crystal, symmetry, system, method, remark, result
IrZn8, I4/mmm, "(100)-oriented surface, t_film = 16.3 Å", vdW-DF-cx, -, density of states within about 0.2 eV of the Fermi level 0.325 states/eV per atom
Ag2Cu7, P-31m, "(11-20)-oriented surface, t_film = 4.6 Å", hybrid DFT (HSE06), -, density of states within about 0.2 eV of the Fermi level 0.319 states/eV per atom
Ti2RuNiGe2, Pmn21, "(110)-oriented surface, t_film = 9.7 Å", DFT (r2SCAN), -, density of states within about 0.2 eV of the Fermi level 0.664 states/eV per atom
Co2GaGe, Fm-3m, "(110)-oriented surface, t_film = 6.1 Å", DFT (r2SCAN), -, density of states within about 0.2 eV of the Fermi level 0.549 states/eV per atom; spin polarisation near the Fermi level -4.11 %; largest spin moment on one atom 0.766 μB
MgZrCo, Cmcm, -, r²SCAN+rVV10, -, density of states within about 0.2 eV of the Fermi level 0.622 states/eV per atom
Mo2Pd3, I4/mmm, "(001)-oriented surface, t_film = 9.9 Å", DFT (r2SCAN), -, density of states within about 0.2 eV of the Fermi level 0.793 states/eV per atom
Hf3NbCN2, I4mm, -, DFT (PBEsol), -, density of states within about 0.2 eV of the Fermi level 0.365 states/eV per atom; shear modulus (Hill average) 123.9 GPa; Young's modulus (Hill average) 316.6 GPa; elastic constant C11 428.7 GPa; elastic constant C12 172.7 GPa; elastic constant C13 128.1 GPa
Sc3Pd2In3, P-62m, "(10-10)-oriented surface, t_film = 12.8 Å", HISS, -, density of states within about 0.2 eV of the Fermi level 0.559 states/eV per atom
BaPdGe2, R-3m, "(11-20)-oriented surface, t_film = 8.6 Å", HSE03+SOC, doubtful, density of states within about 0.2 eV of the Fermi level 0.456 states/eV per atom
ScCoFeGe2, I-4m2, "(100)-oriented surface, t_film = 5.8 Å", DFT (r2SCAN), doubtful: the cell isn't fully relaxed, density of states within about 0.2 eV of the Fermi level 0.634 states/eV per atom; spin polarisation near the Fermi level 2.07 %; largest spin moment on one atom 2.415 μB
MgNbCo2, Fm-3m, "(110)-oriented surface, t_film = 6.3 Å", DFT-LDA, -, density of states within about 0.2 eV of the Fermi level 1.005 states/eV per atom; largest spin moment on one atom 0.000 μB
Ti2W, I4/mmm, "(110)-oriented surface, t_film = 11.3 Å", DFT (PBEsol), -, density of states within about 0.2 eV of the Fermi level 1.692 states/eV per atom
TiMnGaC, P63mc, -, DFT (r2SCAN), -, density of states within about 0.2 eV of the Fermi level 0.602 states/eV per atom; spin polarisation near the Fermi level 27.40 %; largest spin moment on one atom 2.359 μB
TiV3, P4/nmm, "(100) surface, 4.5 Å film", DFT (PBEsol), -, density of states within about 0.2 eV of the Fermi level 1.276 states/eV per atom
ScTa4Fe5, P4/mmm, "(110)-oriented surface, t_film = 6.4 Å", DFT (r2SCAN), -, density of states within about 0.2 eV of the Fermi level 0.872 states/eV per atom; spin polarisation near the Fermi level -15.78 %; largest spin moment on one atom 2.378 μB
SrInSn4, Immm, -, r²SCAN-L, -, density of states within about 0.2 eV of the Fermi level 0.400 states/eV per atom
Ag4Al5, P-1, "(001)-oriented surface, t_film = 13.5 Å", DFT (PBEsol), doubtful, density of states within about 0.2 eV of the Fermi level 0.308 states/eV per atom
MoVS4, C2/m, "nanosheet, N = 2 layers", rev-vdW-DF2, -, density of states within about 0.2 eV of the Fermi level 0.552 states/eV per atom
Ti4MnRh3, P4/mmm, "(110) surface, 4.2 Å film", DFT (r2SCAN), -, density of states within about 0.2 eV of the Fermi level 0.777 states/eV per atom
Nb4W3, -, "slab model of the (0001) surface, parent-cubic {111} orientation, with a thickness of about 13 Å", DFT (PBEsol), doubtful, density of states within about 0.2 eV of the Fermi level 0.790 states/eV per atom
LaPtGe2, Cmcm, -, DFT (r2SCAN), -, density of states within about 0.2 eV of the Fermi level 0.340 states/eV per atom
SrPt2In2, C2/m, "(110) surface, 12.1 Å film", DFT (PBEsol), -, density of states within about 0.2 eV of the Fermi level 0.514 states/eV per atom
MgSc3In2, -, "slab model of the (10-10) surface, parent-cubic {211} orientation, thickness of about 9 Å, with replacement of the outermost indium by lead", v2-sregTM, -, density of states within about 0.2 eV of the Fermi level 0.987 states/eV per atom
Sn2HgS3, I4/mmm, "(001) surface, 17.7 Å film", hybrid DFT (HSE06), -, density of states within about 0.2 eV of the Fermi level 0.075 states/eV per atom